Computed values

rev-vdW-DF2 run on α-cristobalite SiO2(101) with 4.9 single silanols per nm², band of the torsion of CH3 bonded to N (mixed with the skeletal bend at Hf bonded to three N and two O; skeletal bend at N bonded to two C and Hf; one mode per cell) at the reacting site after the step O-H* + HfCp(NMe2)3 → O-Hf(NMe2)3* + CpH, 1.6 nm² cell (remark: such values missed their lab check in r2SCAN+rVV10; the product may have lower forms; less sure, as it couples to atoms that were held) finished: harmonic frequency ω = 287 cm⁻¹